{"compound": "Pd2OF2", "space_group": "I41/amd, no. 141", "method": "r²SCAN", "volume [Å³ per atom]": 19}
{"compound": "Zr3Os5Al", "space_group": "R-3m, no. 166", "method": "PBE", "density [g/cm³]": 13.66, "energy above competing phases [meV/atom]": 38, "cohesive energy [eV/atom]": 7.55, "states at Fermi level [per eV per atom]": 1.09}
{"compound": "BaMgTl", "space_group": "P63/mmc, no. 194", "method": "r²SCAN", "shear modulus [GPa]": 18, "Young's modulus [GPa]": 43}
{"compound": "NiPS3", "space_group": "C2/m, no. 12", "method": "r2SCAN+rVV10", "energy of formation [eV per atom]": -0.4}
{"compound": "TlSb4F13", "space_group": "I-4, no. 82", "method": "HSE06", "computed least direct gap [eV]": 6.15}
{"compound": "ZrTiCu", "space_group": "I4mm, no. 107", "method": "r²SCAN", "density [g/cm³]": 6.52, "energy above competing phases [meV/atom]": 16, "cohesive energy [eV/atom]": 4.86, "states at Fermi level [per eV per atom]": 0.49}
{"compound": "Hf2TiS6", "space_group": "P-31m, no. 162", "method": "r2SCAN+D4", "density [g/cm³]": 5.08, "energy above competing phases [meV/atom]": 14}
{"compound": "orthorhombic LuFeO3", "space_group": "Pnma", "system": "gap: HSE06, wavelength: 589, thickness: 500", "method": "an independent-particle absorption spectrum (r2SCAN+U, shifted to HSE06's gap)", "Abbe number": 18.8}
{"compound": "Cs2CuPdBr5", "space_group": "P4/mmm, no. 123", "method": "r2SCAN+rVV10", "net moment [μB per atom]": 0.0}
{"compound": "Sr2CuF6", "space_group": "Cmce, no. 64", "method": "r²SCAN", "energy of formation [eV per atom]": -3.4}
{"compound": "VCo6Be16", "space_group": "Fd-3m", "method": "r²SCAN", "volume [Å³ per atom]": 9}
{"compound": "ZrS4", "space_group": "Cmmm, no. 65", "method": "r2SCAN+rVV10", "density [g/cm³]": 3.68, "energy above competing phases [meV/atom]": 523, "cohesive energy [eV/atom]": 4.29, "states at Fermi level [per eV per atom]": 0.70}